| Compound | Space group | Theory | Result |
|---|---|---|---|
| trigonal TaTiSiC3 | P3m1 | PET-OMat-S (machine-learned potential) | Voigt–Reuss–Hill shear modulus 68.39 GPa; Hill Young's modulus EH 181.2 GPa; C11 288.1 GPa; C12 95.81 GPa; C13 114.7 GPa; C33 333.4 GPa |
| tetragonal TiPt5P | P4/mmm | mBEEF | formation energy -0.8 eV atom⁻¹ |